Within PBEsol, a Mg-for-In substitution in indium bismuthide in P4/nmm (sublattice concentration 1/16) is found to have a lattice parameter a of 4.862 angstrom, a unit-cell edge length c of 4.935 angstrom, a ⟨d⟩ from the doped site to its 12 NNs of 3.438 angstrom and a per-atom volume change ΔV/V_0 of -0.339 %.

MgAg3 in C2/m was studied in r2SCAN, where its lattice parameter a equals 5.854 angstrom, its b-axis lattice constant equals 5.854 angstrom and its unit-cell edge length c equals 8.646 angstrom.

Within HSE06, RbSb2Se4 in P-1 is found to have a lattice parameter a of 7.062 angstrom, a b-axis lattice constant of 6.937 angstrom, a unit-cell edge length c of 9.721 angstrom, a mass density of 4.694 g cm⁻³, an average nearest-neighbor distance ⟨d_NN⟩ of 2.669 angstrom and a minimum interatomic distance of 2.378 angstrom.

Within r2SCAN, a W-for-Nb substitution (next to 8 Mn and 6 Nb) in Nb3Mn2Ru in P4/mmm (sublattice concentration 1/12) is found to have a lattice parameter a of 3.075 angstrom, a unit-cell edge length c of 9.285 angstrom, a ⟨d⟩ from the doped site to its 14 NNs of 2.810 angstrom and a per-atom volume change ΔV/V_0 of -0.668 %.

P substituting for Se in Ni3Bi2Se2 in I213 (1 in 8) was studied in r2SCAN, where its lattice parameter a equals 8.126 angstrom, its ⟨d⟩ from the doped site to its 3 NNs equals 2.157 angstrom and its per-atom volume change ΔV/V_0 equals -1.145 %.

A Nb-for-Ti substitution (site 1 of 2) in Ti3Rh in Cmcm (sublattice concentration 1/24) was studied in r2SCAN, where its lattice parameter a equals 6.393 angstrom, its b-axis lattice constant equals 8.881 angstrom, its unit-cell edge length c equals 4.409 angstrom, its ⟨d⟩ from the doped site to its 14 NNs equals 2.912 angstrom and its per-atom volume change ΔV/V_0 equals 0.224 %.

Lu substituting for U (18-fold site) in UCo4B in P6/mmm (1 in 6) was studied in PBEsol (remark: doubtful), where its lattice parameter a equals 4.795 angstrom, its unit-cell edge length c equals 6.851 angstrom, its ⟨d⟩ from the doped site to its 18 NNs equals 2.802 angstrom and its per-atom volume change ΔV/V_0 equals -0.168 %.

Within r2SCAN, a Na-for-Ga substitution in cubic gallium antimonide (sublattice concentration 1/16) is found to have a lattice parameter a of 6.169 angstrom, a ⟨d⟩ from the doped site to its 4 NNs of 2.874 angstrom and a per-atom volume change ΔV/V_0 of 1.846 %.

Within r2SCAN, a Ge-for-Sb substitution (site 5 of 7) in In4Al3Sb7 in Cm (sublattice concentration 1/21) is found to have a lattice parameter a of 19.66 angstrom, a b-axis lattice constant of 4.491 angstrom, a unit-cell edge length c of 11.03 angstrom, a ⟨d⟩ from the doped site to its 4 NNs of 2.613 angstrom and a per-atom volume change ΔV/V_0 of -0.971 %.

ScHfPd6 in P63/mmc was studied in r2SCAN, where its lattice parameter a equals 5.620 angstrom and its unit-cell edge length c equals 9.218 angstrom.

NbWMo2 in F-43m was studied in r2SCAN, where its lattice parameter a equals 6.376 angstrom, its mass density equals 12.01 g cm⁻³, its average nearest-neighbor distance ⟨d_NN⟩ equals 2.761 angstrom and its minimum interatomic distance equals 2.761 angstrom.

As measured, MnCo2Al (Fm-3m) has a = 5.756 Å (bulk). L21 MnCo2Al was studied in r2SCAN, where its lattice parameter a equals 5.661 angstrom.